Simulation summary

the gas-phase reaction SiH2Br2 + NH3 → SiHBr2(NH2) + H2 was studied in ωB97M(2)//PBE0-D3(BJ) (remark: not checked against measurements; the barrier from the reactants' complex may be much higher), where its enthalpy of activation at 298 K (one step, relative to separated reactants) equals 150.6 kJ/mol.

Within optB88-vdW//PBE0-D3(BJ), the gas-phase reaction SiBr2(CH3)2 → SiBr(CH2)(CH3) + HBr (remark: the same calculation in ωB97M-V missed its lab check on main-group barriers; the saddle lies below the separated products) is found to have a single-step activation enthalpy at 298 K of 275.5 kJ/mol.

Within PBE0-D3(BJ), the gas-phase reaction AlH2Cp → AlH + CpH (remark: the same calculation in ωB97M-V missed its lab check on main-group barriers; the saddle lies below the separated products; a bond opens before this saddle, over an unknown barrier) is found to have a single-step activation enthalpy at 298 K of 198.4 kJ/mol and an entropy of activation at 298 K and 1 bar for a single step of -14 J/(mol K).

Within ωB97M(2)//PBE0-D3(BJ), the gas-phase reaction Al(N(CH3)2)2(Me-amd) → AlH(N(CH3)2)(Me-amd) + CH3NCH2 (Me-amd: N,N'-dimethylacetamidinate) (remark: the same calculation in ωB97M-V missed its lab check on main-group barriers) is found to have a single-step activation enthalpy at 298 K of 214.2 kJ/mol.

Within PBE0-D3(BJ), the gas-phase reaction PMe3 + HF → PMe2F + CH4 (remark: not checked against measurements; the barrier from the reactants' complex may be much higher) is found to have an enthalpy of activation at 298 K (one step, relative to separated reactants) of 238.1 kJ/mol and a S(TS) − ΣS(separated reactants) at 298 K and 1 bar, one step of -128 J/(mol K).

Within r2SCAN-D4//ωB97X-D3(BJ), the gas-phase protolysis SiBr4 + HCOOH → SiBr3OCHO + HBr (remark: the same calculation in ωB97M-V missed its lab check on activation energies; part of the path wasn't followed, so the barrier may be higher) is found to have an activation enthalpy at 298 K relative to the separated reactants on the singlet surface of 61.3 kJ/mol.

Within PBE0-D3(BJ), the gas-phase reaction Zn(NMe2)2 → ZnH(NMe2) + MeN=CH2 (remark: not checked against measurements) is found to have a single-step enthalpy barrier at 298 K of 173.6 kJ/mol and a ΔS‡ (298 K, 1 bar), one step of 7 J/(mol K).

Within rev-vdW-DF2//PBE0-D3(BJ), the gas-phase reaction SiH3CH3 → CH4 + SiH2 (remark: the same calculation in ωB97M-V missed its lab check on main-group barriers) is found to have a single-step activation enthalpy at 298 K of 266.6 kJ/mol.

Within ωB97M-V//PBE0-D3(BJ), the gas-phase reaction InCl2(NiPr2) → InHCl2 + iPrN=CMe2 (remark: not checked against measurements) is found to have a single-step enthalpy barrier at 298 K of 136.6 kJ/mol, a ΔG‡ (298 K, 1 bar), one step of 141 kJ/mol, a ΔG‡ (500 K, 1 bar), one step of 142 kJ/mol and a ΔG‡ (700 K, 1 bar), one step of 143 kJ/mol.

Within r2SCAN-D4//PBE0-D3(BJ), the gas-phase reaction CdEt2 → CdHEt + C2H4 (remark: not checked against measurements) is found to have a single-step enthalpy barrier at 298 K of 196.7 kJ/mol.

Within CCSD(T)//PBE0-D3(BJ), the gas-phase reaction Al(C2H5)2(dmap) → AlH(C2H5)(dmap) + C2H4 (dmap: 1-dimethylamino-2-propoxide) (remark: the same calculation in ωB97M-V missed its lab check on main-group barriers) is found to have a single-step activation enthalpy at 298 K of 208.3 kJ/mol.

Within ωB97M-V//PBE0-D3(BJ), the gas-phase reaction GeCl3(OiPr) → GeHCl3 + Me2CO (remark: not checked against measurements) is found to have a single-step enthalpy barrier at 298 K of 248.2 kJ/mol, a ΔG‡ (298 K, 1 bar), one step of 251 kJ/mol, a ΔG‡ (500 K, 1 bar), one step of 253 kJ/mol and a ΔG‡ (700 K, 1 bar), one step of 254 kJ/mol.

gas-phase ligand exchange between MoF₆ and SiCl₄ to form MoClF₅ and SiCl₃F was studied in ωB97M-V//ωB97X-D3(BJ) (remark: not checked against measurements), where its activation enthalpy at 298 K relative to the separated reactants on the singlet surface equals 116.6 kJ/mol.

Within ωB97M(2)//PBE0-D3(BJ), the gas-phase reaction Ni(dmap)2 + H2O → Ni(OH)(dmap) + Hdmap (dmap: 1-dimethylamino-2-propoxo) (remark: not checked against measurements; the saddle lies below the separated products; far from the other functionals; a ground state's spin is unsure; the products need a change of spin; the barrier from the reactants' complex may be much higher) is found to have an enthalpy of activation at 298 K (one step, relative to separated reactants) of 71.1 kJ/mol.

the gas-phase reaction Ta(CH3)3Cl2 → Ta(CH2)(CH3)Cl2 + CH4 was studied in rev-vdW-DF2//PBE0-D3(BJ) (remark: the same calculation in ωB97M-V missed its lab check on main-group barriers), where its single-step activation enthalpy at 298 K equals 142.6 kJ/mol.

the gas-phase reaction Bi(NiPr2)3 → Bi(NHiPr)(NiPr2)2 + propene was studied in ωB97M-V//PBE0-D3(BJ) (remark: not checked against measurements), where its single-step enthalpy barrier at 298 K equals 237.0 kJ/mol, its ΔG‡ (298 K, 1 bar), one step equals 237 kJ/mol, its ΔG‡ (500 K, 1 bar), one step equals 236 kJ/mol and its ΔG‡ (700 K, 1 bar), one step equals 236 kJ/mol.

the gas-phase ligand exchange Si(OCH3)4 + Al(CH3)3 → Si(CH3)(OCH3)3 + Al(CH3O)(CH3)2 was studied in ωB97M-V//ωB97X-D3(BJ) (remark: not checked against measurements), where its activation enthalpy at 298 K relative to the separated reactants on the singlet surface equals 19.4 kJ/mol.

Within PBE0-D3(BJ), the gas-phase reaction AlH3(NMe3) + H2O → AlH2(OH)(NMe3) + H2 (remark: not checked against measurements; the barrier from the reactants' complex may be much higher) is found to have an enthalpy of activation at 298 K (one step, relative to separated reactants) of 21.8 kJ/mol and a S(TS) − ΣS(separated reactants) at 298 K and 1 bar, one step of -141 J/(mol K).

Within ωB97M-V//PBE0-D3(BJ), the gas-phase reaction WBr5 + NH3 → WBr4(NH2) + HBr (remark: not checked against measurements; spin-orbit coupling is treated only roughly; the barrier from the reactants' complex may be much higher) is found to have an enthalpy of activation at 298 K (one step, relative to separated reactants) of 27.6 kJ/mol, a single-step activation free energy from separated reactants at 298 K and 1 bar of 71 kJ/mol, a single-step activation free energy from separated reactants at 500 K and 1 bar of 102 kJ/mol and a single-step activation free energy from separated reactants at 700 K and 1 bar of 133 kJ/mol.

the gas-phase reaction Ti(iBu)Cl3 → TiHCl3 + Me2C=CH2 was studied in CCSD(T)//PBE0-D3(BJ) (remark: not checked against measurements; the saddle lies below the separated products), where its single-step enthalpy barrier at 298 K equals 112.0 kJ/mol.

the gas-phase reaction Ru(Me-amd)2(CO)2 + H2 → RuH(Me-amd)(CO)2 + HMe-amd (Me-amd: N,N'-dimethylacetamidinato) was studied in r2SCAN-D4//PBE0-D3(BJ) (remark: not checked against measurements; oxidative addition wasn't searched), where its enthalpy of activation at 298 K (one step, relative to separated reactants) equals 88.7 kJ/mol.

the gas-phase reaction SiMe3(OMe) + NH3 → SiMe3(NH2) + MeOH was studied in r2SCAN-D4//PBE0-D3(BJ) (remark: not checked against measurements; the barrier from the reactants' complex may be much higher), where its enthalpy of activation at 298 K (one step, relative to separated reactants) equals 132.9 kJ/mol.

Within PBE0-D3(BJ)//ωB97X-D3(BJ) (ωB97X-V for some structures), the gas-phase proton-transfer reaction WCl₆ + CH₃OH → W(CH₃O)Cl₅ + HCl (remark: the same calculation in ωB97M-V missed its lab check on activation energies; part of the path wasn't followed, so the barrier may be higher) is found to have an activation enthalpy at 298 K relative to the separated reactants on the singlet surface of 65.5 kJ/mol.

Within ωB97M(2)//PBE0-D3(BJ), the gas-phase reaction MgH2 + H2O → MgH(OH) + H2 (remark: not checked against measurements; the reactants first form a complex; the barrier from the reactants' complex may be much higher) is found to have an enthalpy of activation at 298 K (one step, relative to separated reactants) of -34.6 kJ/mol.

Within r2SCAN-D4//ωB97X-D3(BJ), the gas-phase oxidative addition Ir(Me-amd)(CO)2 + H2 → IrH2(Me-amd)(CO)2 (Me-amd: N,N'-dimethylacetamidinate) (remark: the same calculation in ωB97M-V missed its lab check on activation energies) is found to have an activation enthalpy at 298 K relative to the separated reactants on the singlet surface of 72.2 kJ/mol.

Within r2SCAN-D4//ωB97X-D3(BJ), the gas-phase silylation WOCl4 + SiHCl3 → WO(SiCl3)Cl3 + HCl (remark: not checked against measurements) is found to have an activation enthalpy at 298 K relative to the separated reactants on the singlet surface of 143.3 kJ/mol.

gas-phase ligand exchange between VOCl₃ and Si₂H₆ to form VH(O)Cl₂ and SiH₃SiH₂Cl was studied in PBE0-D3(BJ)//ωB97X-D3(BJ) (remark: not checked against measurements), where its activation enthalpy at 298 K relative to the separated reactants on the singlet surface equals 86.2 kJ/mol.

Within ωB97M-V//PBE0-D3(BJ), the gas-phase reaction Ga(OMe)3 → GaH(OMe)2 + HCHO (remark: not checked against measurements) is found to have a single-step enthalpy barrier at 298 K of 168.0 kJ/mol, a ΔG‡ (298 K, 1 bar), one step of 171 kJ/mol, a ΔG‡ (500 K, 1 bar), one step of 171 kJ/mol and a ΔG‡ (700 K, 1 bar), one step of 171 kJ/mol.

the gas-phase reaction SiF3(NMe2) → SiHF3 + MeN=CH2 was studied in r2SCAN-D4//PBE0-D3(BJ) (remark: not checked against measurements), where its single-step enthalpy barrier at 298 K equals 311.2 kJ/mol.

Within r2SCAN-D4//ωB97X-D3(BJ), the gas-phase protolysis SiHCl3 + (CH3)3CNH2 → SiCl3NHC(CH3)3 + H2 (remark: the same calculation in ωB97M-V missed its lab check on activation energies) is found to have an activation enthalpy at 298 K relative to the separated reactants on the singlet surface of 124.7 kJ/mol.

the gas-phase reaction of RuCl₂(CO)₂ with NH₃ giving the oxidative-addition product RuH(NH₂)Cl₂(CO)₂ was studied in CCSD(T)//ωB97X-D3(BJ) (remark: the same calculation in ωB97M-V missed its lab check on activation energies; its basis overbinds saddles with such heavy atoms, so the barrier is probably too low), where its activation enthalpy at 298 K relative to the separated reactants on the singlet surface equals 60.3 kJ/mol.

the gas-phase oxidative addition Ru(cymene) + H2O → RuH(cymene)(OH) (cymene: p-cymene) was studied in PW6B95-D3(BJ)//ωB97X-D3(BJ) (ωB97X-V for some structures) (remark: the same calculation in ωB97M-V missed its lab check on activation energies), where its activation enthalpy at 298 K relative to the separated reactants on the singlet surface equals 21.3 kJ/mol.